Calculated properties

Formula & Case & Method & Remark & Energy change on going from the flat-lying to the heaped or upright form [eV] \\
\hline
Al_2 on clean rutile TiO2(110) & before reaction with the surface & HSE06+D3(BJ)//r²SCAN+rVV10 & the same calculation in r2SCAN+rVV10 missed its lab check; an atom lies within the surface; the lowest form lies wholly beneath the top layer; the two forms lie at unlike depths, so it's no preference of shape; the program warned about an electronic state; depends on the slab's thickness & 4.64 \\
adsorbed rhenium cluster of 6 atoms on single-layer MoTe2 & before reaction with the surface & r²SCAN+rVV10 & this method missed its lab check; rests on an intact structure that is metastable against reacting with the surface & -3.47 \\
5-atom Sn nanocluster on adsorbate-free beta-Si3N4(0001) & before reaction with the surface & r²SCAN+rVV10 & this method missed its lab check; the surface is metastable, as it has a lower form & 1.36 \\
a 4-atom Fe cluster on bare GaAs(110) & unreacted with the surface & r²SCAN+rVV10 & this method missed its lab check; an atom lies within the surface; the two forms lie at unlike depths, so it's no preference of shape; rests on an intact structure that is metastable against reacting with the surface; its magnetic state differs between methods; the flat form isn't level & -0.55 \\